compound & symmetry & system & theory & density of states within about 0.4 eV of the Fermi level [states/eV per atom] \\
\hline
Ti5Ni7 & P-3m1 & Pd substituting for Ni (12-fold site), 1 in 21 & r2SCAN meta-GGA & 1.167 \\
TiPtS3Te & P3m1, no. 156 & As-for-S substitution (As_S) (site 3 of 3), 16.7% As & DFT-LDA & 0.501 \\
NbSn3S7Se & P3m1, no. 156 & Te-for-Se substitution (Te_Se), 1 in 4 & r2SCAN+D3(BJ) & 0.194 \\
Sr3Pd7In2 & C2/m, no. 12 & neutral In vacancy (V_In), 36-atom cell & DFT (PBEsol) & 0.432 \\
Ta3Ir & Pm-3n & - & DFT-LDA & 0.569 \\
Zr2CuAu3 & P4mm, no. 99 & - & DFT (PBEsol) & 0.513 \\
Ru2RhAl3 & P4/mmm, no. 123 & Ag-for-Rh substitution (Ag_Rh), 1 in 4 & AM05 & 0.524 \\
Ti2Rh9Zn & P4/mmm, no. 123 & neutral Rh vacancy (V_Rh) (site 3 of 4), 48-atom cell & r2SCAN meta-GGA & 0.869 \\